DFT results

compound & case & method & remark & result \\
\hline
Sc solute at the Σ5(310)[001] STGB in bcc Mo & one solute atom per 0.78 nm² & RPBE & only its sign in r2SCAN was checked against measurements & Rice-Wang change in cleavage work per impurity atom (negative when embrittling), impurity at its minimum-energy site on either cleaved surface -1.25 eV \\
interstitial F at the Σ11 (113)[1-10] symmetric tilt grain boundary in fluorite NiSi2 & one solute atom per 0.72 nm² & RPBE & not checked against measurements & effect of solute on work of separation, per solute atom, Rice-Wang (positive = cohesion-enhancing, negative = embrittling), without solute rearrangement to other surface sites -1.15 eV \\
Mo solute at the Σ5(210)[001] STGB in fcc Cu & one solute atom per 0.86 nm² & r²SCAN & only its sign was checked against measurements & effect of solute on work of separation, per solute atom, Rice-Wang (positive = cohesion-enhancing, negative = embrittling), without solute rearrangement to other surface sites 0.78 eV; change in work of separation per unit area (solute left in its as-cleaved position) 0.15 J m-2 \\
boron substituted for silicon at the coincidence interface between silicon-terminated CoSi2(111) and nitrogen-terminated WC-structured TaN(0001) & one solute atom per 0.86 nm², matched at 7:12 surface cells, rotated by 10.9°, TaN strained by -2.2% and -2.2% & RPBE & the same calculation in r2SCAN missed its lab check; an idealized interface, with no sites tried inside the TaN; a lower structure may exist; the clean interface may be only metastable; the conductor would break within itself first; the fracture surfaces are metastable & Δ(2γ_int) per solute atom in the Rice-Wang model, solute on the TaN fracture surface (negative = embrittling) -1.01 eV \\
W at the coincidence interface of Ru(0001) with TiN(001) & one solute atom per 1.01 nm², matched at 16:11 surface cells, rotated by 4.3°, TiN strained by 3.1% and -0.2% & r²SCAN & this method missed its lab check; an idealized interface, with no sites tried inside the TiN & solute-induced change in the work of separation per solute atom in the Rice-Wang model, solute on the Ru side after fracture (negative = embrittling) -0.08 eV; areal change in interface separation energy caused by the solute, solute left on the Ru surface -0.01 J m-2 \\
interstitial B at the Σ3 (112)[1-10] symmetric tilt grain boundary in fluorite CoSi2 & one solute atom per 1.04 nm² & r²SCAN & not checked against measurements; the fracture surfaces are metastable & Rice-Wang change in cleavage work per impurity atom (negative when embrittling), impurity at its minimum-energy site on either cleaved surface -0.58 eV; ΔW_sep per unit area with the solute on its preferred fracture surface, at the most stable site -0.09 J m-2; E_seg^FS (interstitial in bulk CoSi2 → lowest-energy site on either fracture surface, negative = bound) -2.08 eV \\
Cl on the Ni site at the coincidence interface between NiAl(110) and Ta-terminated TaN(0001) in the WC structure & one solute atom per 1.51 nm², matched at 13:20 surface cells, rotated by 16.1°, TaN strained by 1.5% and -0.6% & RPBE & the same calculation in r2SCAN missed its lab check; an idealized interface, with no sites tried inside the TaN; the conductor would break within itself first & Δ(2γ_int) per solute atom in the Rice-Wang model, solute on the TaN fracture surface (negative = embrittling) -4.40 eV \\
phosphorus segregated at the Rh(111)∥N-terminated wz-AlN(000-1) coincidence interface & one solute atom per 0.75 nm², matched at 4:3 surface cells, rotated by 30°, AlN strained by -0.1% and -0.1% & RPBE & the same calculation in r2SCAN missed its lab check; an idealized interface, with no sites tried inside the AlN & solute-induced change in the work of separation per solute atom in the Rice-Wang model, solute on the Rh side after fracture (negative = embrittling) -0.16 eV \\
Ru segregant at the Ti-terminated Mo(110)/TiN(111) coincidence interface & one solute atom per 0.98 nm², matched at 14:13 surface cells, rotated by 0.8°, TiN strained by 0.2% and -2.7% & r²SCAN & this method missed its lab check; an idealized interface, with no sites tried inside the TiN & solute-induced change in the work of separation per solute atom in the Rice-Wang model, solute on the Mo side after fracture (negative = embrittling) 0.01 eV; areal change in interface separation energy caused by the solute, solute left on the Mo surface 0.00 J m-2 \\
S substituting for Al at the coincidence interface of Al-terminated θ-CuAl2(001) with two sheets of graphene & one solute atom per 1.08 nm², matched at 3:20 surface cells, rotated by 15°, graphene strained by 3.5% and -0.4% & RPBE+D4 & the same calculation in r2SCAN missed its lab check; an idealized interface, with no sites tried inside the graphene & per-solute change in Griffith work of fracture with the solute retained on the graphene surface (Rice-Wang theory, negative if embrittling) 4.25 eV \\
interstitial C at the coincidence interface of NiAl(110) with two sheets of graphene & one solute atom per 1.04 nm², matched at 9:20 surface cells, rotated by 30°, graphene strained by 0.8% and -1.2% & r2SCAN+rVV10 & the same calculation in r2SCAN missed its lab check; an idealized interface, with no sites tried inside the graphene; may not be fully relaxed & per-solute change in Griffith work of fracture with the solute retained on the graphene surface (Rice-Wang theory, negative if embrittling) 5.63 eV; change in the work of separation per area (solute on the graphene fracture surface) 0.87 J/m² \\
Zn at the coincidence interface of Ru(0001) with β-Si3N4(0001) & one solute atom per 1.58 nm², matched at 25:3 surface cells, rotated by 30°, Si3N4 strained by 2.6% and 2.6% & GGA-PBEsol & the same calculation in r2SCAN missed its lab check; an idealized interface, with no sites tried inside the Si3N4; includes a transfer of charge that parted faces wouldn't have & Δ(2γ_int) per solute atom in the Rice-Wang model, solute on the Si3N4 fracture surface (negative = embrittling) 0.50 eV \\
B at the Σ5 (001) twist GB in fcc Ir & one solute atom per 0.74 nm² & GGA-PBEsol & only its sign in r2SCAN was checked against measurements & Rice-Wang change in cleavage work per impurity atom (negative when embrittling), impurity at its minimum-energy site on either cleaved surface -0.99 eV \\
S substituting for Ru at the coincidence interface of RuAl(110) with N-terminated TiN(111) & one solute atom per 1.64 nm², matched at 13:21 surface cells, rotated by 11.3°, TiN strained by 1.7% and -1.2% & GGA-PBEsol & the same calculation in r2SCAN missed its lab check; an idealized interface, with no sites tried inside the TiN & Δ(2γ_int) per solute atom in the Rice-Wang model, solute on the RuAl fracture surface (negative = embrittling) -1.25 eV \\
Ir-substituting Cu at the [001] symmetric tilt Σ5 (310) grain boundary in CsCl-type IrAl & one solute atom per 0.85 nm² & RPBE & not checked against measurements & effect of solute on work of separation, per solute atom, Rice-Wang (positive = cohesion-enhancing, negative = embrittling), without solute rearrangement to other surface sites -0.16 eV \\
Mn substituting for Si at the coincidence interface of C54 TiSi2(001) with Si-terminated 3C-SiC(111) & one solute atom per 0.59 nm², matched at 3:7 surface cells, rotated by 10.7°, SiC strained by 1.6% and 1%, with a the shortest axis and c the longest & GGA-PBEsol & the same calculation in r2SCAN missed its lab check; an idealized interface, with no sites tried inside the SiC & Δ(2γ_int) per solute atom in the Rice-Wang model, solute on the TiSi2 fracture surface (negative = embrittling) 0.68 eV \\
P substituting for Sc at the coincidence interface of Al3Sc(111) with Ti-terminated TiN(111) & one solute atom per 0.87 nm², matched at 1:4 surface cells, rotated by 0°, TiN strained by -3.4% and -3.4% & RPBE & the same calculation in r2SCAN missed its lab check; an idealized interface, with no sites tried inside the TiN; the conductor would break within itself first & Δ(2γ_int) per solute atom in the Rice-Wang model, solute on the TiN fracture surface (negative = embrittling) -0.30 eV \\
Cu_Sc at the Σ5 (210)[001] STGB in L1₂ Al3Sc & one solute atom per 1.12 nm² & RPBE & not checked against measurements & effect of solute on work of separation, per solute atom, Rice-Wang (positive = cohesion-enhancing, negative = embrittling), without solute rearrangement to other surface sites 0.36 eV \\
chlorine substituting for aluminum at the Σ9 (221)[1-10] symmetric tilt grain boundary in CsCl-type RuAl & one solute atom per 0.80 nm² & r²SCAN & not checked against measurements & Rice-Wang change in cleavage work per impurity atom (negative when embrittling), impurity at its minimum-energy site on either cleaved surface -3.94 eV; ΔW_sep per unit area with the solute on its preferred fracture surface, at the most stable site -0.79 J m-2; energy to transfer the solute from a substitutional site in bulk RuAl to its most stable site on either fracture surface -5.13 eV \\
Si in place of an interfacial Sc atom in the Al3Sc(111)/Ti(0001) coincidence cell & one solute atom per 0.87 nm², matched at 1:4 surface cells, rotated by 0°, Ti strained by -1.6% and -1.6% & r²SCAN & this method missed its lab check; an idealized interface, with no sites tried inside the Ti; the conductor would break within itself first & solute-induced change in the work of separation per solute atom in the Rice-Wang model, solute on the Ti side after fracture (negative = embrittling) 0.84 eV; areal change in interface separation energy caused by the solute, solute left on the Ti surface 0.16 J m-2 \\
Cl on the Ir site at the coincidence interface between IrAl(110) and Ta-terminated TaN(0001) in the WC structure & one solute atom per 1.14 nm², matched at 9:16 surface cells, rotated by 5.9°, TaN strained by -0.4% and -4.2% & r²SCAN & this method missed its lab check; an idealized interface, with no sites tried inside the TaN; the host has moments that may be an artifact; the conductor would break within itself first & Δ(2γ_int) per solute atom in the Rice-Wang model, solute on the IrAl fracture surface (negative = embrittling) -3.46 eV; solute-induced change in the work of separation per unit area, with the solute left on the IrAl fracture surface -0.49 J m-2 \\
N at the coincidence interface of Ir(111) with TiN(001) & one solute atom per 1.02 nm², matched at 16:11 surface cells, rotated by 4.3°, TiN strained by 3.6% and 0.3% & r²SCAN & this method missed its lab check; an idealized interface, with no sites tried inside the TiN & Δ(2γ_int) per solute atom in the Rice-Wang model, solute on the TiN fracture surface (negative = embrittling) 0.03 eV; solute-induced change in the work of separation per unit area, with the solute left on the TiN fracture surface 0.00 J m-2 \\
P substituting for Al at the coincidence interface of RuAl(110) with Si-terminated 3C-SiC(111) & one solute atom per 1.64 nm², matched at 13:20 surface cells, rotated by 16.1°, SiC strained by 0.8% and -1.3% & GGA-PBEsol & the same calculation in r2SCAN missed its lab check; an idealized interface, with no sites tried inside the SiC; includes a transfer of charge that parted faces wouldn't have & Δ(2γ_int) per solute atom in the Rice-Wang model, solute on the SiC fracture surface (negative = embrittling) 2.00 eV \\
O dopant in an interstitial position at the Σ5 [001](310) symmetric tilt grain boundary in NiAl of CsCl type & one solute atom per 0.78 nm² & r²SCAN & not checked against measurements; the host has moments that may be an artifact & effect of solute on work of separation, per solute atom, Rice-Wang (positive = cohesion-enhancing, negative = embrittling), without solute rearrangement to other surface sites -0.07 eV; change in work of separation per unit area (solute left in its as-cleaved position) -0.01 J m-2; energy to move an interstitial solute from bulk NiAl to the free surface, solute as found on cleavage (negative if bound) -2.17 eV \\